DFT results

N4V3Zr [Pm-3m, #221] by DFT (LDA) (remark: doubtful: it includes the strain energy of another functional's geometry) → E_f -1.68 eV atom⁻¹
Nb4Se8Sn [F-43m, #216] by DFT-PBEsol → E_f -0.77 eV atom⁻¹
MoS4V [C2/m, #12] by PET-MAD-S 1.6 (machine-learned potential) (remark: doubtful: it includes the strain energy of another functional's geometry) → E_f -1.02 eV atom⁻¹
Ge6Ir4La [I-42m, #121] by DFT-HSE06 (remark: doubtful: it includes the strain energy of another functional's geometry) → E_f -0.63 eV atom⁻¹